Computed values

| compound | symmetry | case | functional | remark | result |
|---|---|---|---|---|---|
| gas-phase dissociative ionization e⁻ + AlMeBr2 → AlBr2 + CH3⁺ + 2 e⁻ | - | - | CCSD(T)//ωB97X-D3(BJ) | not checked against measurements | thermochemical onset at 0 K 13.32 eV |
| amorphous Ga2O3 | - | O atom (neighbours Ga at 1.88 Å (which has 5 O), Ga at 1.89 Å (5 O), Ga at 1.91 Å (5 O)), defect-free, quenched sample 4, 1 eV broadening, energy scale calibrated to ZnO's measured peak | LAK with a full core hole on r2SCAN geometries | not checked against measurements; a learned potential made the glass | oxygen K-edge photoabsorption cross section at peak 1 of 3 1.18 Mb; O K-edge absorption cross section at the 2nd of 3 peaks 1.06 Mb; maximum cross-section of the 3rd of 3 peaks in the O K-edge absorption spectrum 0.38 Mb |
| fourth intermediate in the aqueous cleavage of the Si-O bond of Si(NH2)3-OSiH3 (a cluster model of silicon oxynitride) by water (helped by H3PO4) | - | 3 further explicit waters, etchant at 1 mol/L, associative path; at this point: adduct | ωB97M-V/SMD//B3LYP-D4 | - | Si-O Wiberg bond order (bond to the leaving group) 0.72; central Si atomic charge (IAO) 1.84 e; partial charge on the leaving oxygen from intrinsic atomic orbital analysis -1.01 e |
| isolated neutral Ca–Pd atom pair | - | lowest state found, referenced to the free atoms | scalar-relativistic PBE0 | not checked against measurements | E_int at R = 1.2 Å 44.75 eV; E_int at R = 1.3 Å 27.53 eV; E_int at R = 1.4 Å 16.44 eV; E_int at R = 1.5 Å 9.357 eV; E_int at R = 1.6 Å 4.872 eV; E_int at R = 1.8 Å 0.296 eV |
| SiF2CH3* → SiFCH3* + F* on Ir(111) | - | - | rev-vdW-DF2 | not checked against measurements | reaction energy with each species adsorbed separately 1.05 eV |
| wurtzite GaN with 25% Mg and 25% Ti on the cation sublattice | - | zero pressure, one Ga24Mg12Ti12N48 SQS, single-domain state | HSE | not checked against measurements | elastic stiffness constant C11 286 GPa; elastic stiffness constant C12 129 GPa; elastic stiffness constant C13 113 GPa; elastic stiffness constant C33 251 GPa; elastic stiffness constant C44 81 GPa |
| isolated neutral P–Hg atom pair | - | lowest state found, referenced to the free atoms | scalar-relativistic PBE0 | not checked against measurements | E_int at R = 1.2 Å 56.40 eV; E_int at R = 1.3 Å 36.77 eV; E_int at R = 1.4 Å 24.00 eV; E_int at R = 1.5 Å 15.58 eV; E_int at R = 1.6 Å 9.989 eV; E_int at R = 1.8 Å 3.902 eV |
| F-loss channel forming Sn(NH2)3⁻ in DEA to gaseous SnF(NH2)3 | - | - | r2SCAN-D4//ωB97X-D3(BJ) | not checked against measurements | thermochemical onset at 0 K 3.02 eV |
| the reaction CO* → C* + O* on Co(0001) | - | - | harmonic transition-state theory on r2SCAN+rVV10//rev-vdW-DF2 | the same calculation in rev-vdW-DF2 missed its lab check on barriers | log10 of the forward rate coefficient in s⁻¹ at 200 °C -13.0; log10 of the forward rate coefficient in s⁻¹ at 300 °C -8.7; log10 of the forward rate coefficient in s⁻¹ at 400 °C -5.6; log₁₀(k_−1/s⁻¹), reverse step, per site with θ = 1 for each reacting adsorbate, T = 300 °C -0.6; reactive sticking coefficient at 300 °C (log10) -9.8 |
| gaseous Sn(hmds)2 | - | hmds: bis(trimethylsilyl)amido | PBE0-D3(BJ) | - | dipole moment 0.46 D; ε_HOMO -6.23 eV; calculated HOMO/LUMO gap, ΔE_H-L 4.31 eV; zero point energy 1201.2 kJ/mol; molar entropy under standard conditions of pressure, 298 K 845 J/(mol K); harmonic wavenumber of the most intense infrared absorption 869 1/cm |
| gaseous BMe2I⁺ | - | doublet, cation of: iododimethylborane | ωB97X-D3(BJ) | - | B–C distance (center to ligand) 1.537 angstrom; B–I distance 2.256 angstrom; angle between two B–C bonds 135 deg; bond angle ∠(C–B–I) 113 deg |
| tungstenite (tungsten disulphide) | P63/mmc, hexagonal | interstitial Au atom (Au(i)), under the most favourable growth conditions for the dopant, Δμ_Au = 0 eV relative to the elemental phase | r2SCAN+rVV10 with HSE06 band edges | a lower state may be missing; not checked against measurements | E_form at the VBM (q = +1) 2.23 eV; E_form at the VBM (q = 0) 3.46 eV; E_form at the VBM (q = -1) 4.73 eV; formation energy with the Fermi level at midgap 3.02 eV |